First-principles data

tetragonal ZnSnP₂(110) covered by tetragonal InGaAs₂(100) [zincblende (110)] by r2SCAN+rVV10 -> interfacial separation energy per unit area 1.71 J m-2, minimum atom–atom separation across the interface 2.35 Å, interface dipole -0.02 eV
amorphous Si0.8La0.2O1.16N0.5 on Si by dielectric-dependent PBE0 (remark: a learned potential made the glass; this method failed its lab check) -> calculated Eg of the dielectric 6.077 eV
Pm-3m SmRh(100) on Fm-3m BaTe(100) by r2SCAN+rVV10 (remark: this method failed a lab check: work of separation) -> work of separation (WoS) 1.54 J m-2
P-3m1 La2O3(0001) on P63/mmc YSF(0001) by r2SCAN+rVV10 -> work of separation (WoS) 1.56 J m-2, closest atomic contact across the interface 2.14 Å, interface dipole -1.71 eV